Simulation summary

Task: estimate the HSE06 result for a (101) surface slab of TaRu3Ge2 (about 11 Å thick (on the ordered crystal's own axes), with Pd for the outermost Ru).
Answer: theoretical energy gap 0.00 eV

Task: estimate the r2SCAN+rVV10 result for tetragonal YbFe2Ge2 in #139.
Answer: mean density of states in a window of roughly ±0.4 eV centred on EF 2.268 states/eV per atom, spin polarization P close to the Fermi level 16.11 % and largest atomic spin magnetic moment 2.720 μB

Task: estimate the vdW-DF3-opt2 result for tetragonal SrCa2Al in #123 (remark: doubtful: it includes the strain energy of another functional's geometry).
Answer: E_f -0.10 eV per atom

Q: What does HISS+SOC give for monoclinic HgZn4S2Te3 (010) in #8 (6.2 Å film)?
A: The theoretical energy gap is 2.74 eV.

Task: estimate the r²SCAN result for BaLa2SnO6 in P21/c.
Answer: E_f -2.96 eV per atom

Task: estimate the PBEsol result for Zr(Sr) in cubic BaSrMgTaO6 in #216 (1 in 4).
Answer: energy of substitution -3.93 eV

Q: What does HSEsol give for V(Ge)⁰ in a sheet of SrGe2As2 (35-atom cell)?
A: The theoretical maximum bandgap in the neighbourhood of the Fermi energy is 0.581 eV.

Q: What does r²SCAN give for Zr10AlSn5 in Amm2 (far pair)?
A: The a is 11.58 Å, the b lattice parameter is 14.65 Å, the lattice parameter c is 8.485 Å and the minimum distance between the two aluminum atoms is 5.789 Å.

Q: What does r2SCAN+SOC give for Nb(Zr) (site 3 of 3) in orthorhombic HfZr3C2N2 in #25 (1 in 12) (remark: doubtful: it includes the strain energy of another functional's geometry)?
A: The energy of substitution is 1.08 eV.

Q: What does BEEF-vdW give for Ta substituting for Zr (site 3 of 4) in HfZr4C2N3 in I4mm (1 in 20) (remark: doubtful: it includes the strain energy of another functional's geometry)?
A: The energy of substitution is 0.62 eV.

Task: estimate the r2SCAN-L result for BaAu2SiSe4 in I222.
Answer: CBM effective mass 0.29 m0

Q: What does PBEsol give for the (110) surface of MgRuNiGa in F-43m (6.3 Å film)?
A: The work function φ is 4.41 eV.

Q: What does GW (G0W0 from HSE06) give for BaPdO3 in P63mc?
A: The theoretical energy gap is 3.91 eV.

Task: estimate the HSE06 result for tetragonal Cs2CdF4 in #139.
Answer: mean atomic volume 21.6 Å3/atom

Q: What does PBEsol give for v(V)⁰ in a sheet of VSe2H (48-atom cell)?
A: The cell spin magnetic moment is 1 μB and the largest atomic spin magnetic moment is 0.073 μB.

Task: estimate the PBEsol result for a neutral Si vacancy (site 1 of 2) in Mg2Si in P-62m (54-atom cell, Mg-rich).
Answer: formation energy 0.79 eV

Q: What does SevenNet-0 (machine-learned potential) give for C(O) (3-fold site) in rhombohedral MgRh2BiO6 in #146 (1 in 24)?
A: The energy of substitution is 4.32 eV.

Task: estimate the HSE06 result for thortveitite-type Sc2Ge2O7 in C2/m.
Answer: theoretical maximum bandgap in the neighbourhood of the Fermi energy 6.270 eV and theoretical E_LUMO − E_HOMO 6.270 eV

Q: What does LDA give for a nanosheet of 12H polytype of cadmium iodide in #164 (3 layers) (remark: doubtful)?
A: The electron affinity (EA) is 3.95 eV.

Task: estimate the PBEsol result for a (010) film of Ta2NbP (about 14 Å thick (on the ordered crystal's own axes)).
Answer: work function φ 4.49 eV

Task: estimate the HSE06 result for cubic MgIrRhAl (110) in #216 (10.7 Å film) (remark: doubtful).
Answer: mean density of states in a window of roughly ±0.2 eV centred on EF 0.309 states/eV per atom

Q: What does PBEsol give for monoclinic AgBi2F8 (110) in #12 (10.5 Å film)?
A: The mean density of states in a window of roughly ±0.2 eV centred on EF is 0.286 states/eV per atom.

Q: What does mBEEF give for a (10-10) film of Ca3PtAl3Sn2 (about 12 Å thick (on the ordered crystal's own axes), with Li for the outermost Ca)?
A: The mean density of states in a window of roughly ±0.2 eV centred on EF is 0.453 states/eV per atom.

Q: What does HSE06 give for V(Cd)⁰ (site 2 of 2) in hexagonal Cd2HgS3 in #186 (36-atom cell) (remark: doubtful: the k-mesh, or the interpolation on it, may be too coarse)?
A: The theoretical maximum bandgap in the neighbourhood of the Fermi energy is 1.113 eV.